DFT results

Q: What does r2SCAN+rVV10 give for orthorhombic cobalt monoboride [#62]?
A: The spin moment per Co atom is 0.00 Bohr magnetons.

Q: What does MS2 give for rhombohedral cobaltous carbonate [#167]?
A: The spin moment per Co atom is 2.56 Bohr magnetons.

Q: What does vdW-DF2 give for CdCl2-type cobaltous chloride?
A: The spin moment per Co atom is 2.53 Bohr magnetons.
Measurements on it find an ordered moment of 3.1 μB (rhombohedral, for Co, neutron diffraction).

Q: What does optB88-vdW give for cubic CoPt3 [#221]?
A: The spin moment per Co atom is 1.99 Bohr magnetons and the spin moment per Pt atom is 0.32 Bohr magnetons.
Measurements on it find an ordered moment of 1.64 μB (Cu3Au type, for Co, atomically ordered) and an ordered moment of 0.26 μB (L1_2 ordered, for Pt, bulk, chemically ordered, polarized neutron scattering).